First-principles data

Within PET-MAD (a learned potential, grain ang: 16, relaxed ang: 12), the (110) twist boundary (Σ = 3) of copper with S occupying the spacious Cu site is found to have a segregation energy per point defect of -0.396 eV and an excess volume per unit grain boundary area of 0.830 Å.
Within PET-MAD (a learned potential), a Σ3(111) grain boundary in Cu with its tight atom taken out, in a 3-fold cell is found to have a segregation energy per point defect of -0.0189 eV and an excess volume per unit grain boundary area of 0.521 Å.
Within r²SCAN, the S-doped Ru (10-14) GB (model 2, substitution at the expanded site) is found to have a segregation energy per point defect of -1.33 eV, a γGB of 1.14 J m-2, an excess volume per unit grain boundary area of 0.803 Å and a resistance-area product of 0.7086 fΩ m².
Within r²SCAN, a (10-15) GB in Ru with C occupying interstitial sites 1 and 3 and O substituting for Ru at the compressed site is found to have a segregation energy per point defect of -1.52 eV, a γGB of -0.28 J m-2 and an excess volume per unit grain boundary area of 0.723 Å.
Within PET-MAD (a learned potential, grain ang: 16, relaxed ang: 12), the Cu Σ11(113) grain boundary with C at interstitial site 2 and C substituted at the loose site in a 4-fold supercell is found to have a segregation energy per point defect of -0.673 eV, a γGB of -0.164 J m-2 and an excess volume per unit grain boundary area of 0.442 Å.
Within r²SCAN, a Σ9(221) grain boundary in Cu with O at interstitial sites 1 and 2 and substitutional O at the tight site is found to have a segregation energy per point defect of -0.838 eV, a γGB of -1.24 J m-2 and an excess volume per unit grain boundary area of 1.56 Å.
the Mo Σ11(113) grain boundary with S at interstitial site 1 was studied in PET-MAD (a learned potential), where its segregation energy per point defect equals -2.49 eV, its γGB equals 0.559 J m-2 and its excess volume per unit grain boundary area equals 0.546 Å.
the C-doped Ru (11-21) GB (interstitial site 1) was studied in PET-MAD (a learned potential, grain ang: 18, relaxed ang: 13), where its segregation energy per point defect equals -0.26 eV and its excess volume per unit grain boundary area equals 0.308 Å.